With ωB97X-D3(BJ), we obtain for the product complex for the gas-phase ligand-exchange reaction TaH3(CH3O)2 + SiH4 → TaH4(CH3O) + SiH3OCH3 (singlet) a Ta-O bond length (bond that breaks during the reaction) of 2.18 Å, a Mayer bond order of the Ta–O bond broken in the reaction of 0.38, a Si-H bond length (bond that breaks during the reaction) of 1.97 Å, a Mayer bond order of the Si–H bond broken in the reaction of 0.26, a distance between the Ta and H atoms that become bonded in the reaction of 1.83 Å and a Mayer bond order of the Ta–H bond formed in the reaction of 0.69.